First-principles data

h-boron nitride (P6_3/mmc, No. 194), N(B)–Be(B), at the measured lattice, charge 0, spin 1/2, about Cs symmetry, nucleus: N with 3 N at 1.34 to 1.40 Å, part of the defect and with the most spin | r²SCAN on HSE06 geometries | ¹⁴N nuclear quadrupole coupling constant: -5.97 MHz | site spin magnetisation (Voronoi-cell integration): 0.437 electrons